HSE06 + SOC run on copper magnesium tin selenide [#121], p-type conduction finished: maximum PF/τ at room temperature = 11 ×10¹⁰ W/(m K² s), maximum PF/τ at 600 K = 36 ×10¹⁰ W/(m K² s), maximum PF/τ at 900 K = 66 ×10¹⁰ W/(m K² s)
HSE06 + SOC run on AgZnAlF6 [P-31c], holes (remark: The holes are so heavy that they may hop rather than move in bands, which the calculation assumes) finished: maximum PF/τ at room temperature = 19 ×10¹⁰ W/(m K² s)
HSE06 + SOC run on Rb2B12H12 [Fm-3], holes (remark: The holes are so heavy that they may hop rather than move in bands, which the calculation assumes) finished: maximum PF/τ at room temperature = 6.3 ×10¹⁰ W/(m K² s), maximum PF/τ at 600 K = 9.2 ×10¹⁰ W/(m K² s), maximum PF/τ at 900 K = 13 ×10¹⁰ W/(m K² s)
HSE06 + SOC run on CdO [P3m1], holes finished: maximum PF/τ at room temperature = 9.1 ×10¹⁰ W/(m K² s), maximum PF/τ at 600 K = 28 ×10¹⁰ W/(m K² s), maximum PF/τ at 900 K = 47 ×10¹⁰ W/(m K² s)
r2SCAN + SOC run on InGaTeO6 [P-31c], holes (remark: The holes are so heavy that they may hop rather than move in bands, which the calculation assumes) finished: maximum PF/τ at 900 K = 35 ×10¹⁰ W/(m K² s)
HSE06 + SOC run on pyrite FeS2 [Pa-3], holes finished: maximum PF/τ at room temperature = 35 ×10¹⁰ W/(m K² s), maximum PF/τ at 600 K = 44 ×10¹⁰ W/(m K² s), maximum PF/τ at 900 K = 42 ×10¹⁰ W/(m K² s)
HSE06 + SOC run on sodium cuprate(III) [#12], p-type conduction finished: maximum PF/τ at room temperature = 20 ×10¹⁰ W/(m K² s), maximum PF/τ at 600 K = 53 ×10¹⁰ W/(m K² s), maximum PF/τ at 900 K = 70 ×10¹⁰ W/(m K² s)
HSE06 + SOC run on Cu3AsO4 [#121], p-type conduction finished: maximum PF/τ at room temperature = 20 ×10¹⁰ W/(m K² s), maximum PF/τ at 600 K = 25 ×10¹⁰ W/(m K² s), maximum PF/τ at 900 K = 22 ×10¹⁰ W/(m K² s)
r2SCAN + SOC run on Ba3SbBO3 [#194], electron carriers finished: maximum PF/τ at 600 K = 42 ×10¹⁰ W/(m K² s), maximum PF/τ at 900 K = 52 ×10¹⁰ W/(m K² s)
HSE06 + SOC run on Ge4Se3S [Pmn21], holes finished: (PF/τ)_max (300 K, abs(S) ≥ 100 μV/K) = 18 ×10¹⁰ W/(m K² s)
HSE06 + SOC run on AlTi4N3 [P63/mmc], holes finished: maximum PF/τ at room temperature = 0.47 ×10¹⁰ W/(m K² s)
r2SCAN + SOC run on K2B2S7 [C2/c], electrons finished: maximum PF/τ at 900 K = 42 ×10¹⁰ W/(m K² s)
HSE06 + SOC run on perovskite strontium hafnium sulfide [#62], p-type conduction finished: maximum PF/τ at 600 K = 16 ×10¹⁰ W/(m K² s)
r2SCAN + SOC run on calcium digermanide [#164], p-type conduction (remark: The undoped crystal's own electrons and holes change the coefficient by 10 μV/K or more up to 10²⁰ per cm³ at 300 K, up to 10²⁰ at 600 K and up to 10²⁰ at 900 K, and the second set's often at heavier doping and lower temperature too. Those values, of which some even have their sign reversed, hang on the overlap, and on giving electrons and holes the same relaxation time. r2SCAN can close a real gap. HSE06 gives these bands no gap) finished: maximum PF/τ at 600 K = 2.4 ×10¹⁰ W/(m K² s), maximum PF/τ at 900 K = 4.8 ×10¹⁰ W/(m K² s)
r2SCAN + SOC run on Bi2Ba3O6 [#2], p-type conduction (remark: The holes are so heavy that they may hop rather than move in bands, which the calculation assumes) finished: maximum PF/τ at room temperature = 3.6 ×10¹⁰ W/(m K² s), maximum PF/τ at 600 K = 3.9 ×10¹⁰ W/(m K² s), maximum PF/τ at 900 K = 4.3 ×10¹⁰ W/(m K² s)
r2SCAN + SOC run on magnesium sulphide [#160], p-type conduction finished: maximum PF/τ at 600 K = 23 ×10¹⁰ W/(m K² s)